bare Ru(0001) versus β-Si3N4(0001) with 6.0 Si-H and 6.0 NH per nm², initial uptake of tricarbonyl(2,3-dimethylbutadiene)ruthenium with no inhibitor, at 10 Pa precursor by transition-state theory on r2SCAN+rVV10 (no better than guessing on published processes) (remark: this method missed its lab check on sticking probabilities; first steps on ideal surfaces, not a film's selectivity; the limits are for a further step that takes 1 s or no time; this approach missed its lab check on selectivity; uptake on Ru(0001) may be too high) -> lower bound on log10 of the Ru(0001)-to-H:Si₃N₄ uptake rate ratio (150 °C) 22.1, lower bound on log10 of the Ru(0001)-to-H:Si₃N₄ uptake rate ratio (250 °C) 18.8, lower bound on log10 of the Ru(0001)-to-H:Si₃N₄ uptake rate ratio (350 °C) 16.6, upper limit of log10[r(Ru(0001))/r(H-terminated Si₃N₄)] at 150 °C 25.3, upper limit of log10[r(Ru(0001))/r(H-terminated Si₃N₄)] at 250 °C 21.2, upper limit of log10[r(Ru(0001))/r(H-terminated Si₃N₄)] at 350 °C 18.4